Computed values

We ran LDA on Sn2NbS5Se (No. 156) and found that its average DOS within approximately ±0.2 eV of the Fermi level is 0.290 states/eV per atom.

When the tungsten molybdenum nitride W3Mo5N8 (No. 8) is calculated with PBE, the a-axis lattice constant is 9.948 Å, the unit-cell edge length b is 5.748 Å, the c is 5.707 Å, the mass per unit volume is 11.64 g/cm³, the mean nearest-neighbour (NN) spacing is 2.165 Å and the conventional unit-cell parameter β is 90.08 degrees.

When H2TeO3 (P1) (at 5 GPa) is calculated with PBEsol, the cell volume per atom is 9.4 Å³/atom.

When Al4PAs3 (No. 160) (cell parameters taken from Ga4PAs3) is calculated with PET-OMat-S+D3(BJ) (machine-learned potential), the lowest Γ-point phonon frequency excluding acoustic modes (imaginary reported as negative) is 57.79 cm⁻¹.